Calculated properties

[DFT-r2SCAN] sodium osmium antimonide Na3Os2Sb5 [P1]: density = 6.80 g/cm³, energy above competing phases = 189 meV/atom, cohesive energy = 3.32 eV/atom
[r2SCAN+rVV10] BiCu4O4 [P1]: density = 7.27 g/cm³, energy above competing phases = 71 meV/atom, cohesive energy = 4.14 eV/atom
[DFT-r2SCAN] potassium ruthenium oxide KRuO3 [R-3]: density = 4.29 g/cm³, energy above competing phases = 31 meV/atom, cohesive energy = 4.53 eV/atom
[r2SCAN+rVV10] yttrium zirconium telluride Y2ZrTe5 [C2/m]: density = 5.49 g/cm³, cohesive energy = 4.79 eV/atom
[DFT-r2SCAN] cubic nickel disulfide: density = 4.42 g/cm³, energy above competing phases = -52 meV/atom, cohesive energy = 3.95 eV/atom; vs expt.: density 4.435 g/cm³ (300 K)
[r2SCAN+rVV10] Ir2WO7 [P21/c]: density = 10.37 g/cm³, energy above competing phases = 74 meV/atom, cohesive energy = 5.80 eV/atom, states at Fermi level = 0.32 per eV per atom
[r2SCAN+rVV10] beta-zirconium diantimonide: density = 7.72 g/cm³, cohesive energy = 4.52 eV/atom, states at Fermi level = 0.183 per eV per atom
[DFT-r2SCAN] Mn3Co4Ga5 [P2/m]: density = 8.11 g/cm³, energy above competing phases = 53 meV/atom, cohesive energy = 3.75 eV/atom, states at Fermi level = 0.38 per eV per atom
[r2SCAN+rVV10] orthorhombic bismuth(III) sulfide: density = 6.37 g/cm³, cohesive energy = 3.30 eV/atom; vs expt.: density 6.78 g/cm³ (bismuthinite), cohesive energy 2.89 eV per atom (heats of formation)
[DFT-r2SCAN] copper oxide Cu3O4 [P2_1/c]: density = 5.96 g/cm³, cohesive energy = 3.96 eV/atom, states at Fermi level = 0.346 per eV per atom
[DFT-r2SCAN] Al2IrO5 [C2/m]: density = 6.03 g/cm³, energy above competing phases = 134 meV/atom, cohesive energy = 5.85 eV/atom
[DFT-r2SCAN] Rb3BaNi2Ir2O12 [R3m]: density = 6.59 g/cm³, energy above competing phases = 52 meV/atom, cohesive energy = 4.43 eV/atom, states at Fermi level = 0.44 per eV per atom